Computed values

When brookite TiO2 [Pbca] (+0.75% uniaxial strain along [100]) is calculated with rigid-ion Morse (force field), the strain energy is 0.495 meV atom⁻¹ and the uniaxial normal stress (compression negative) is 1.970 GPa.
We ran r2SCAN meta-GGA on GeSi5 [P2/c] (+3% biaxial strain in the (001) plane) and found that its computed lowest direct band-gap energy E_dir is 0.271 eV.
When Li2HgGeS3Se [P1] (P1 order with 50% unlike pairs) is calculated with r2SCAN meta-GGA, the electron band mass is 0.22 m₀.
We ran MEAM (force field) on PtCo3 [Pm-3m] (-0.8% biaxial strain in the (110) plane) and found that its strain energy is 1.937 meV atom⁻¹ and its ⟨σ∥⟩ (tension positive) is -3.108 GPa.
When rhombohedral S [R-3] (+1.5% biaxial strain in the (0001) plane) is calculated with PBEsol+D3, the computed E_gap is 2.18 eV. As measured, unstrained S (native sulfur, Fddd) has a band gap of 2.6 eV (approximate).
When monoclinic VCaRbI₂Cl₄ [C2, monoclinic] (antiferromagnetic order between adjacent (010) planes) is calculated with DFT (PBEsol), the magnetic moment is 0.00 Bohr magnetons per atom.
When triclinic AlGaMgSe₂TeS [P1, triclinic] (P1 site ordering, fraction of unlike pairs = 67%) is calculated with PET-MAD-S 1.6 (machine-learned potential), the relative energy vs. the P1 ordering with 100% heteroatomic pairs is 1.547 meV atom⁻¹.
We ran rev-vdW-DF2 on monoclinic Ta₃TiSSe₇ [Pm, monoclinic] and found that its DOS near EF (about ±0.4 eV) is 0.656 states/eV per atom.
When rhombohedral GaPbAg₂La₄ [R3̄m, rhombohedral] (uniaxial strain ∥ [112̄0]: +1.2%) is calculated with r2SCAN meta-GGA, the mean atomic volume is 28.9 Å3/atom.
We ran PBEsol+U on tetragonal perovskite MnKF₃ [I4/mcm, tetragonal] (remark: not the ground state) and found that its magnetic moment is 1.00 Bohr magnetons per atom.
When tetragonal Ni₂Ag₃F₇ [I4/mmm, tetragonal] (external pressure of 16 GPa) is calculated with r2SCAN meta-GGA, the highest spin moment of any atom is 1.768 Bohr magnetons and the median energy of optical transitions is 10.61 eV.
When monoclinic Ni₄Pt₃ [C2/m, monoclinic] is calculated with r2SCAN meta-GGA, the volumetric mass density is 15.19 g/cm3, the average nearest-neighbour interatomic distance is 2.557 angstrom, the lattice parameter a is 8.130 angstrom, the cell parameter along the b axis is 3.764 angstrom, the c lattice constant is 5.941 angstrom and the β (conventional cell) is 99.56 °.
When hexagonal LiICl₂ [P6₃/mmc, hexagonal] is calculated with vdW-DF-cx, the mean atomic volume is 26.5 Å3/atom.
We ran DFT (PBEsol) on rhombohedral PtSn₃S₇Te [R3m, rhombohedral] (+3% [0001] uniaxial strain, lateral dimensions fixed) and found that its computed lowest direct band-gap energy E_dir is 0.453 eV.
We ran DFT (PBEsol) on rhombohedral Cd₂SeTe [R3m, rhombohedral] (same cell size and shape as Hg₂SeTe) and found that its elastic stiffness constant C44 is 12.66 GPa, its Poisson's ratio (Voigt–Reuss–Hill average) is 0.344, its polycrystalline longitudinal elastic wave velocity vl is 3.300 km s⁻¹, its isotropic aggregate VS is 1.611 km s⁻¹ and its Debye temperature ΘD from the average sound velocity is 170.1 K.
When trigonal Mo₄Cr₂Ta₃ [P3̄m1, trigonal] is calculated with MACE-MPA-0 (machine-learned potential), the frequency of the lowest Γ-point optical mode (negative values denote imaginary frequencies) is 100.4 cm-1.
We ran HSE06 hybrid DFT on hexagonal CoMnP [P6̄2m, hexagonal] (same cell size and shape as MnRhP) and found that its DOS near EF (about ±0.2 eV) is 0.226 states/eV per atom, its degree of spin polarisation around EF is 97.82 % and its highest spin moment of any atom is 4.186 Bohr magnetons.
We ran MACE-MPA-0 (machine-learned potential) on tetragonal AgLa₂LiO₂Se₂ [P4̄m2, tetragonal] and found that its mean atomic volume is 19.6 Å3/atom.
We ran PET-OMAD-S (machine-learned potential) on trigonal Al₂In₄P₅As [P3m1, trigonal] ((0001) in-plane biaxial strain of +0.8%) and found that its mean atomic volume is 24.4 Å3/atom.
When orthorhombic ZnAu₂Mg₃ [Cmmm, orthorhombic] (-3% [010] uniaxial strain, lateral dimensions fixed) is calculated with r2SCAN meta-GGA, the average nearest-neighbour interatomic distance is 2.766 angstrom, the d_min(Au–first shell) is 2.733 angstrom and the maximum distance from Au to its first-shell neighbors is 3.432 angstrom.
When orthorhombic Pt₅Mo₃ [Pbam, orthorhombic] is calculated with DFT (PBEsol), the DOS near EF (about ±0.4 eV) is 1.011 states/eV per atom, the modulus of rigidity (Hill average) is 133.4 GPa, the modulus of elasticity (Hill average) is 347.5 GPa, the energy relative to the P4/mmm phase is 95.72 meV atom⁻¹, the Poisson's ratio (Voigt–Reuss–Hill average) is 0.302 and the polycrystalline longitudinal elastic wave velocity vl is 5.186 km s⁻¹.
We ran r²SCAN+D3(BJ) on Na2H11PO8 [Pmn21] and found that its maximum distance from H to its first-shell neighbors is 1.410 angstrom.
When trigonal ZnPb₂O₃ [P3̄m1, trigonal] is calculated with DFT (PBEsol), the volumetric mass density is 10.04 g/cm3, the average nearest-neighbour interatomic distance is 2.394 angstrom, the lattice parameter a is 3.417 angstrom, the c lattice constant is 8.635 angstrom and the mean Pb-site bond distance (CN = 6) is 2.556 angstrom.
When CF4 [Cmc21] (at 2 GPa) is calculated with PBEsol+D3(BJ), the computed E_gap is 9.66 eV.